Calculated properties

When Pt on Al's site in wurtzite AlN (space group P63mc) (charge +2, spin 1/2, about Cs symmetry, nucleus: Al with 4 N at 1.86 to 1.90 Å, 3.23 Å from the atom with the most spin, mean of 2 alike) is calculated with HSE06 hybrid DFT (remark: the isotropic part lacks core polarization), the smallest-magnitude principal value of the ²⁷Al hyperfine tensor is 0.77 MHz, the aluminum-27 A-tensor principal value ranked second by magnitude is 0.91 MHz and the aluminum-27 A-tensor principal value with the largest magnitude is 6.31 MHz. When Zn incorporated on the Al sublattice adjacent to N incorporated on the O sublattice (Zn_{Al}–N_{O}) in corundum (aluminium oxide) (charge +1, spin 1/2, about C1 symmetry, nucleus: Al with 5 O at 1.86 to 1.96 Å and 1 N at 2.03 Å, 2.03 Å from the atom with the most spin) is calculated with HSE06 hybrid DFT (remark: this charge is never the stable one; the isotropic part lacks core polarization), the smallest-magnitude principal value of the ²⁷Al hyperfine tensor is -18.6 MHz, the aluminum-27 A-tensor principal value ranked second by magnitude is -20.7 MHz and the aluminum-27 A-tensor principal value with the largest magnitude is -21.1 MHz.